* LaLuO3 (P63/mmc), neutral O vacancy (4-fold site), 30-atom cell: DSH theoretical largest energy gap near the Fermi level 4.103 eV, theoretical E_LUMO − E_HOMO 1.563 eV; vs measured: undoped LaLuO3 (perovskite, Pnma): optical gap 5.6 eV